Calculated properties

[derived from our DFT code (r2SCAN) and from the RPA on formation and cohesion (on r2SCAN's orbitals)] monoclinic C3Nb2Ti (C2/m): unsigned error in the DFT E_form relative to RPA = 0.00 eV per atom
[derived from our DFT code (r2SCAN) and from the RPA on formation and cohesion (on r2SCAN's orbitals)] CsCl-type MgPd: unsigned error in the DFT E_form relative to RPA = 0.023 eV per atom
[derived from our DFT code (r2SCAN) and from the RPA on formation and cohesion (on r2SCAN's orbitals)] hexagonal BSi3V5 (P6_3/mcm): unsigned error in the DFT E_form relative to RPA = 0.074 eV per atom
[derived from VASP (r2SCAN) and from the RPA on formation and cohesion (on r2SCAN's orbitals)] tetragonal AlPd4Zn3 (I4/mmm): unsigned error in the DFT E_form relative to RPA = 0.036 eV per atom
[derived from ABINIT (r2SCAN) and from the RPA on formation and cohesion (on r2SCAN's orbitals)] orthorhombic Ge2SSc3 (Immm): unsigned error in the DFT E_form relative to RPA = 0.094 eV per atom
[derived from our DFT code (r2SCAN) and from the RPA on formation and cohesion (on r2SCAN's orbitals)] orthorhombic NTi2Zr (Cmmm): unsigned error in the DFT E_form relative to RPA = 0.097 eV per atom
[derived from our DFT code (r2SCAN) and from the RPA on formation and cohesion (on r2SCAN's orbitals)] Ag8Se (Cmmm): unsigned error in the DFT E_form relative to RPA = 0.01 eV per atom
[derived from our DFT code (r2SCAN) and from the RPA on formation and cohesion (on r2SCAN's orbitals)] ε-dititanium nitride (P4_2/mnm): unsigned error in the DFT E_form relative to RPA = 0.148 eV per atom